DFT results

Task: estimate the PBEsol result for InB3As2Sb2 (R3m).
Answer: DOS within ~0.2 eV of EF 0.132 states/eV per atom

Q: What does PBEsol give for Na4AuCl3 (Pm-3m)?
A: The atomic volume is 23.4 Å3/atom.

Q: What does r2SCAN give for Mg5OTe4 (I-4m2)?
A: The static εr is 9.6.

Task: estimate the PBE0 result for InSbTe3 (P21/m).
Answer: calculated energy gap 1.26 eV

Q: What does PBEsol give for the titanium vanadium silicide Ti2VSi6 (C222)?
A: The DOS within ~0.2 eV of EF is 0.343 states/eV per atom, the isotropic shear modulus μ (Hill approximation) is 139.7 GPa, the Hill-averaged Young's modulus is 326.7 GPa, the Poisson's ratio (Hill) is 0.170, the polycrystalline longitudinal sound velocity is 8.970 km s⁻¹ and the polycrystalline shear wave velocity is 5.658 km s⁻¹.

Task: estimate the PBEsol+SOC result for V2MoCr (F-43m).
Answer: DOS within ~0.2 eV of EF 0.913 states/eV per atom

Task: estimate the r2SCAN result for Ga2Al2N3Sb (Cmm2).
Answer: K0 127 GPa

Task: estimate the HISS result for the nickel tin oxide NiSnO2 (P63/mmc) (remark: not the ground state).
Answer: calculated energy gap 0.00 eV

Task: estimate the HSE06 result for ZnTeO4 (P2/c) (remark: without LO-TO splitting).
Answer: ω_max(Γ) 813 cm^-1

Task: estimate the HSE06 result for MgCN2 (R-3m) (+1% isotropic strain within the (11-20) plane).
Answer: atomic volume 11.0 Å3/atom

Task: estimate the HSE06 result for La2OTe2 (Ibam).
Answer: atomic volume 28.2 Å3/atom

Task: estimate the PET-OMat-S (machine-learned potential) result for La3YSb2Se2 (Pm).
Answer: polycrystalline shear wave velocity 2.216 km s⁻¹ and Debye temperature from elastic constants 235.5 K